Computed values

Ni4Si(231) surface (I4/m), nonmagnetic calculation; r²SCAN; WF: 4.96 eV
Sr2NiGe3 (Fmmm), (111) surface, another cut, no spin; r²SCAN; WF: 3.42 eV
Bi3OTe3(12-31) surface (P63/m); r2SCAN+rVV10; WF: 4.16 eV
Y2Rh3Ge(11-26) surface (R-3m); r²SCAN; WF: 3.57 eV
TaNiTe2 (Pmna), (010) surface, no spin; r2SCAN+rVV10; WF: 4.40 eV
antiperovskite Ce3AlN(111) surface (Pm-3m); r²SCAN; WF: 3.24 eV
AuSi(010) surface (Pnma); r2SCAN+rVV10; WF: 4.83 eV
C15 HfNi2 (Fd-3m), (311) surface, no spin; r²SCAN; WF: 4.25 eV
Hf2NbIn (Cmcm), (010) surface; r2SCAN+rVV10; WF: 4.68 eV
Fe5Ir7(041) surface (Cmmm); r²SCAN; WF: 4.84 eV
ScZr3N4(201) surface (Cmmm); r²SCAN; WF: 2.02 eV
SrPt2As2(001) surface (P21/c); r²SCAN; WF: 3.90 eV
Mn2VO5 (Pnma), (102) surface; r2SCAN+rVV10; WF: 5.41 eV
Co2SbO6(2-1-12) surface (P-31m); r2SCAN+rVV10; WF: 6.03 eV
Sc4GeN3(10-10) surface (P63/mmc); r2SCAN+rVV10; WF: 2.89 eV
VRh2Be(110) surface (Fm-3m); r²SCAN; WF: 4.59 eV
Y2Nb2C3(001) surface (C2/m); r²SCAN; WF: 3.70 eV
WNi6Zn(011) surface (Cmmm); r²SCAN; WF: 5.07 eV
NiPdTe(001) surface (P4/nmm), nonmagnetic calculation; r²SCAN; WF: 4.37 eV
LiTi2Ir3 (P-3m1), (11-21) surface; r²SCAN; WF: 3.88 eV
SrB6(100) surface (Pm-3m); r²SCAN; WF: 3.09 eV; vs observed: SrB6 (Pm-3m): work function 2.67 eV (Richardson constant 0.14 A/cm2K2)
TaNb6Ga(111) surface (Pm-3); r²SCAN; WF: 3.68 eV
LaIr2In7(116) surface (I4/mmm); r²SCAN; WF: 3.97 eV
W2B (I4/mcm), (001) surface; r²SCAN; WF: 5.01 eV